DFT results

copper (Fm-3m, No. 225), germanium impurity atom on the (111) facet, close-packed, square-faceted A steps separated by 12.4 Å terraces on unreconstructed vicinal (557), one Ge for every 7.6 Å of step / RPBE on rescaled PBEsol geometries (remark: the same calculation in r2SCAN+rVV10 missed its lab check; sensitive to the k-mesh) / energetic preference for the best step site over the best terrace site (positive for accumulation at steps) 0.11 eV / change in step formation energy per unit length when Ge moves from a terrace site to a step site -14 meV/Å / base-10 logarithm of the occupation of the most favourable step site relative to the most favourable terrace site (dilute Boltzmann approximation, 25 °C) 1.9 / base-10 logarithm of the occupation of the most favourable step site relative to the most favourable terrace site (dilute Boltzmann approximation, 200 °C) 1.2 / base-10 logarithm of the occupation of the most favourable step site relative to the most favourable terrace site (dilute Boltzmann approximation, 400 °C) 0.8
Ru (P63/mmc), adsorbed atomic P on the (0001) surface, unreconstructed, with the A step (close-packed, with a square microfacet), on the vicinal (01-19) surface with terraces 10.5 Å wide on average, between A and B steps in turn, one P per 8.1 Å of step / r2SCAN+rVV10 on rescaled PBEsol geometries (remark: this method missed its lab check) / energetic preference for the best step site over the best terrace site (positive for accumulation at steps) 0.77 eV / change in step formation energy per unit length when P moves from a terrace site to a step site -95 meV/Å / base-10 logarithm of the occupation of the most favourable step site relative to the most favourable terrace site (dilute Boltzmann approximation, 25 °C) 13.0 / base-10 logarithm of the occupation of the most favourable step site relative to the most favourable terrace site (dilute Boltzmann approximation, 200 °C) 8.2 / base-10 logarithm of the occupation of the most favourable step site relative to the most favourable terrace site (dilute Boltzmann approximation, 400 °C) 5.8